DFT results

At the PET-OMat-S (machine-learned potential) level, an aluminum-for-titanium substitution in A15 Ti3Ir (#223) (site fraction 1/24) shows a substitution energy of -0.26 eV. According to evGW0@r2SCAN, an antimony-for-arsenic substitution (site 5 of 5) in In5Al3P3As5 (#6) (site fraction 1/10) has a computed largest energy gap near the Fermi level of 1.408 eV and a computed electronic gap between occupied and empty levels of 1.408 eV. At the PBEsol level, a (11-20) slab of PbCdSTe (#160) (4.2-Å-thick slab) shows a surface energy γ of 0.19 J m⁻². At the vdW-DF2 level, the (100) surface of MnFe2Pt8 (C2/m) (13.3 Å film) (remark: doubtful: it includes the strain energy of another functional's geometry) shows a surface energy γ of 1.35 J m⁻². According to HISS, a (100)-oriented film of TiMo2Al2 (thickness ≈ 10 Å, indices referred to the ordered cell, Pt substituted for the outermost Al) has a D(E) averaged from about 0.2 eV below to about 0.2 eV above EF of 0.526 states/eV per atom. According to LDA, a neutral vacancy on the aluminum sublattice (site 3 of 3) in Ga3Al3PAs5 (#6) (supercell size: 24 atoms, reference: pure elements) (remark: doubtful: it includes the strain energy of another functional's geometry) has an energy of formation of 4.06 eV. According to r²SCAN, a (110) slab of Ta3VW2 (#123) (6.8-Å-thick slab) has a surface energy γ of 2.93 J m⁻². At the HISS level, the (110) surface of Ir2ZnGa (P4/mmm) (6.4 Å film) shows a D(E) averaged from about 0.2 eV below to about 0.2 eV above EF of 0.280 states/eV per atom. At the WC level, a (110) slab of Y2CoAl (#123) (4.8-Å-thick slab) shows a total magnetic moment per atom of 0.12 μB/atom. According to r2SCAN+rVV10, a (11-20) slab of LaNiCu2 (#160) (8.2-Å-thick slab) has a D(E) averaged from about 0.2 eV below to about 0.2 eV above EF of 0.615 states/eV per atom. According to r²SCAN, a (100)-oriented film of Pd7Cu5 (film thickness ca. 7 Å, Miller–Bravais indices {10-10} in the hexagonal parent, Li substitution at the outermost Cu positions) has a vacuum work function of 4.44 eV. At the HSE06 level, a (001) slab of tetragonal NaBH4 (#137) (11.6-Å-thick slab) shows an IP of 7.74 eV. According to r²SCAN, a neutral vacancy on the niobium sublattice (site 2 of 3) in Nb4WCr3N4 (#38) (24-atom supercell) has a D(E) averaged from about 0.4 eV below to about 0.4 eV above EF of 0.400 states/eV per atom. According to LDA+U, NbO2 (Pnma) has a D(E) averaged from about 0.4 eV below to about 0.4 eV above EF of 0.554 states/eV per atom. According to mTASK, an ultrathin sheet of Ag2HfCl6 (#162) (3-layer-thick film) (remark: doubtful: the cell may not be fully relaxed) has an IP of 7.03 eV. According to SOGGA, Nb substituting for V in CaV2O5 (Pmmn) (25% Nb) (remark: not the ground state; doubtful: the moment doesn't fit the electron count, so bands are partly filled on this k-mesh) has a cell spin magnetic moment of 3.25 μ_B and a largest atomic spin magnetic moment of 1.152 μ_B. At the r²SCAN level, a (100) slab of MnCoGa (#107) (7.4-Å-thick slab) shows a vacuum work function of 3.83 eV. According to LDA, a bismuth-for-selenium substitution (site 3 of 3) in W3MoSe3Te5 (#8) (site fraction 1/6) (remark: doubtful) has a cell spin magnetic moment of 0.407 μ_B and a largest atomic spin magnetic moment of 0.085 μ_B. At the EAM (force field) level, the (11-20) surface of AuAg (P-6m2) (8.6 Å film) shows a surface energy γ of 1.12 J m⁻². According to r²SCAN, a (10-10) slab of TaAgS2 (#194) (11.4-Å-thick slab) has a surface energy γ of 1.06 J m⁻². At the HSE06 level, CaAu5Ge2 (#71) (remark: doubtful: it includes the strain energy of another functional's geometry) shows an enthalpy of formation of -0.25 eV per atom. According to PET-MAD-S 1.6 (machine-learned potential), a neutral Ba interstitial in NaBaHgBi (F-43m) (32-atom cell, from the pure elements) has an energy of formation of 0.12 eV. At the PBEsol level, YSc3Al2N6 (Pm) shows a mean separation ⟨d⟩ between scandium and its 6 closest neighbors of 2.246 Å and a mean separation ⟨d⟩ between aluminum and its 6 closest neighbors of 2.248 Å. At the PBEsol level, a neutral vacancy on the arsenic sublattice (site 3 of 4) in In5Al2As7 (#119) (supercell size: 28 atoms, reference: pure elements) shows an energy of formation of 2.67 eV. At the LDA level, a neutral vacancy on the zinc sublattice (site 1 of 4) in MgZn7O8 (#5) (32-atom supercell) (remark: doubtful: the moment doesn't fit the electron count, so bands are partly filled on this k-mesh) shows a cell spin magnetic moment of 1.594 μ_B and a largest atomic spin magnetic moment of 0.225 μ_B. At the rev-vdW-DF2 level, a selenium-for-tellurium substitution in V3Te2 (#139) (site fraction 1/10) (remark: doubtful: it includes the strain energy of another functional's geometry) shows a substitution energy of -0.87 eV. At the optB88-vdW level, a cadmium-for-magnesium substitution in SrMgTiPt2 (#119) (site fraction 1/5) (remark: doubtful: it includes the strain energy of another functional's geometry) shows a substitution energy of 0.72 eV. At the SevenNet-l3i5 (machine-learned potential) level, MgYCo2Cu2 (#44) (remark: doubtful: the cell and its end members may not have kept one structure) shows a mixing energy relative to MgYCu4 and MgYCo4 in the F-43m structure of 16.41 meV/atom. At the PBEsol level, a (100) slab of Cd3Zn2Se2Te3 (#44) (6.5-Å-thick slab) shows a surface energy γ of 0.31 J m⁻². At the SevenNet-l3i5 (machine-learned potential) level, Ba2AuO2Br (R-3m) shows a lowest zone-center optical phonon frequency (negative if imaginary) of 34.69 cm^-1. At the HSE03 level, RuCoNi (I4mm) (remark: doubtful) shows a total magnetic moment per atom of 1.46 μB/atom. At the HSE06 level, LaYTa2O8 (C2) shows an electron effective mass of 1.20 m_e.